First-principles data

We ran r²SCAN+rVV10 on r²SCAN geometries on Ni dissolved interstitially in a-SiCN:H with 21% H (mean of per-cell minimum-energy sites) (remark: not checked against measurements; the glass is a bond-switching model; the guest binds to a flaw of the glass in some cells; charge or spin leaves the guest in some cells; inside a band) and found that its (+3/+2) CTL above the VBM is -0.29 eV. We ran HISS on the point defect Y_Zr in ordered Hf₀.₅Zr₀.₅O₂ [Pc] (M_tot = 1 μ_B at q = 0, M_tot = 0 μ_B at q = -1) (remark: the same atoms are lower as another defect; the host itself traps this carrier about as well; this method missed its lab check) and found that its (0/−1) CTL above the VBM is 1.08 eV and its (0/−1) CTL below the CBM is 5.41 eV. When the Sr_La–Hf_La center in hexagonal La₂O₃ (lowest-energy configuration for each charge state) is calculated with DFT-HSE06 (remark: not checked against measurements), the (−1/−2) CTL above the VBM is 4.99 eV. When the V_Ge–N_Ge center in α-Ge (lowest-energy configuration for each charge state) is calculated with DFT-r2SCAN (remark: the spin is unsure), the (0/−1) CTL above the VBM is 0.03 eV, the pressure coefficient of ε(0/-1) − EV is 0 meV/GPa and the ∂(E_CBM − ε(0/-1))/∂P is 47 meV/GPa. We ran DD-r²SCAN on the V_O–Hf_Al center in theta-Al₂O₃ (lowest-energy configuration for each charge state) (remark: not checked against measurements) and found that its (+1/0) CTL above the VBM is 5.62 eV, its pressure coefficient of ε(+1/0) − EV is -4 meV/GPa and its ∂(E_CBM − ε(+1/0))/∂P is 49 meV/GPa. When the point defect Gd_Be in α-BeO is calculated with DFT-HSE06 (remark: the host's gap may be too narrow; the carriers may be the host's own; this method missed its lab check; 4f levels left out), the (+1/0) CTL above the VBM is 7.59 eV and the (+1/0) CTL below the CBM is 1.97 eV. When a single Nb atom adsorbed on a suspended 2H-MoS₂ monolayer is calculated with r²SCAN+rVV10 + SOC (remark: the same atoms are lower as another defect; such values missed their lab check), the (+1/0) CTL above the VBM is 0.79 eV, the (+1/0) CTL below the CBM is 0.94 eV, the absolute (+1/0) transition level (vacuum level = 0) is -5.33 eV, the (0/−1) CTL above the VBM is 2.10 eV, the (0/−1) CTL below the CBM is -0.37 eV and the absolute (0/-1) transition level (vacuum level = 0) is -4.03 eV. When the point defect C_Se in ordered Mg₀.₂₅Zn₀.₇₅Se [P4̄3m] (ordered alloy) is calculated with DD-RSH-CAM (remark: a charge may not be stable), the (+4/+3) CTL above the VBM is 0.14 eV, the (+4/+3) CTL below the CBM is 3.23 eV, the (+3/+2) CTL above the VBM is 0.58 eV, the (+3/+2) CTL below the CBM is 2.79 eV, the (+2/+1) CTL above the VBM is 0.62 eV and the (+2/+1) CTL below the CBM is 2.75 eV. We ran r²SCAN with HSE06 band edges on Ba on Ge's site in rutile GeO2 [P42/mnm] (remark: the host's gap may be too narrow) and found that its (0/−1) CTL above the VBM is 1.55 eV, its (0/−1) CTL below the CBM is 2.21 eV, its (−1/−2) CTL above the VBM is 2.37 eV and its (−1/−2) CTL below the CBM is 1.39 eV. When a single Rh impurity atom in amorphous BN with sp² bonding (mean of per-cell minimum-energy sites) is calculated with PBEsol on r²SCAN geometries (remark: not checked against measurements; the glass is a bond-switching model; the guest binds to a flaw of the glass in some cells), the (+1/0) CTL above the VBM is 0.88 eV and the (0/−1) CTL above the VBM is 0.97 eV. We ran DFT-HSE06 on the point defect Arᵢ in cubic Dy₂O₃ (remark: the carriers may be the host's own; a lower state may be missing; the host's gap may be too narrow; this method missed its lab check; 4f levels left out) and found that its (0/−1) CTL above the VBM is 5.24 eV and its (0/−1) CTL below the CBM is 0.22 eV. We ran DFT-HSE06 on the point defect Ti_Hf in CdI2-type HfS₂ (remark: less sure for a partly filled d or f shell; this method missed its lab check) and found that its (0/−1) CTL above the VBM is 1.39 eV and its (0/−1) CTL below the CBM is 0.48 eV.